Calculated properties

AuCu2Sn3 (space group R-3), (11-20) surface, 10.9 Å film; HSE06 hybrid DFT; workfunction 4.35 eV
ordered Hg$_{0.4}$Zn$_{0.6}$Te (space group I$\bar{4}$m2, tetragonal); DFT (PBEsol) (remark: without LO-TO splitting); maximum zone-center phonon frequency (no LO-TO splitting) 185 1/cm
NiTi(010) slab (space group Pnma, orthorhombic), 8.1 Å film; MEAM (force field); surface energy 2.52 J/m²
RbCaCl3 (space group P4/mbm), (101) surface, 8.7 Å film; HSE12; ionization energy 8.31 eV
Hf3Zr3C4N2 (space group P-3m1); r2SCAN meta-GGA; electronic DOS in a window of about ±0.4 eV centered on the Fermi energy 0.178 states/eV per atom
ordered Hg$_{0.5}$Zn$_{0.5}$S (space group Pmc2$_{1}$, orthorhombic); r²SCAN+D3(BJ)-ATM; hole eff. mass (directional harmonic avg.) 0.314 m₀
InGa$_{3}$Al$_{2}$Sb$_{6}$ (space group C2, monoclinic), neutral gallium vacancy defect (site 2 of 3), 36-atom cell, from the pure elements; r2SCAN meta-GGA; defect formation energy 2.60 eV
TiPtS$_{4}$ (space group P$\bar{3}$m1, trigonal), rhodium replacing platinum, 1 in 6; optB88-vdW (remark: doubtful: it includes the strain energy of another functional's geometry); energy of substitution 0.05 eV
Ge$_{5}$Se$_{5}$S (space group Cm, monoclinic); PET-OMat-S (machine-learned potential); E$_{form}$ -0.20 eV atom⁻¹
CdSiP$_{2}$ chalcopyrite(110) slab, 18.0 Å film; HSE06 hybrid DFT; ionization energy 5.94 eV
Bi$_{2}$Sb$_{2}$As$_{3}$P (space group Cm, monoclinic); vdW-DF2 (remark: doubtful: it includes the strain energy of another functional's geometry); E$_{form}$ 0.13 eV atom⁻¹
Y2MnPt3Si4 (space group P-4m2), Mo substituting for Mn, 1 in 4; DFT (PBEsol); electronic DOS in a window of about ±0.4 eV centered on the Fermi energy 0.497 states/eV per atom; spin polarisation of the electronic states near the Fermi level -14.21 %; total magnetic moment per cell 2.663 μ_B; largest atomic spin magnetic moment 2.329 μ_B
TiCo (space group Pnma), (010) surface, 12.2 Å film; SevenNet-l3i5 (machine-learned potential); surface energy 1.67 J/m²
SrCa$_{3}$Ag$_{2}$Pd$_{2}$ (space group P$\bar{4}$m2, tetragonal); r2SCAN meta-GGA; E$_{form}$ -0.45 eV atom⁻¹
Pt$_{3}$Pb$_{7}$ (space group Im$\bar{3}$m, cubic); EAM (force field); cell volume per atom 28.5 Å3/atom
Ti$_{3}$TaIn$_{2}$(10$\bar{1}$0) slab (space group P$\bar{3}$m1, trigonal), 12.1 Å film; HSE06 hybrid DFT; workfunction 4.00 eV
wurtzite-derived BeSiN$_{2}$, rhenium replacing silicon, 1 in 8; DFT-LDA (remark: doubtful: it includes the strain energy of another functional's geometry); energy of substitution 7.07 eV
PtAuAg$_{2}$(110) slab (space group Pmm2, orthorhombic), 9.2 Å film; r2SCAN meta-GGA (remark: doubtful); electronic DOS in a window of about ±0.2 eV centered on the Fermi energy 0.346 states/eV per atom
Zr$_{2}$TaSnSe$_{8}$, nanosheet; r2SCAN meta-GGA; electronic DOS in a window of about ±0.4 eV centered on the Fermi energy 0.219 states/eV per atom
YKFr$_{2}$Br$_{6}$(110) surface (space group Fm$\bar{3}$m), 12.4 Å film; r2SCAN meta-GGA; EA 2.06 eV
In$_{5}$Ga$_{3}$Se$_{4}$S$_{4}$ (space group P3m1, trigonal), neutral gallium vacancy defect (site 2 of 3), 48-atom cell, from the pure elements; SOGGA (remark: doubtful: it includes the strain energy of another functional's geometry); defect formation energy 2.97 eV
Ti$_{2}$PBi(11$\bar{2}$0) slab (space group P6$_{3}$/mmc, hexagonal), 5.4 Å film; r2SCAN meta-GGA; electronic DOS in a window of about ±0.2 eV centered on the Fermi energy 0.373 states/eV per atom
Hf$_{2}$Ni$_{2}$Zn$_{3}$(100) slab (space group C2/m, monoclinic), 8.2 Å film; r2SCAN meta-GGA; workfunction 3.81 eV
SnGe3 (space group I-42d), Sb substituting for Sn, 1 in 8; HSE06 hybrid DFT; electronic DOS in a window of about ±0.4 eV centered on the Fermi energy 0.137 states/eV per atom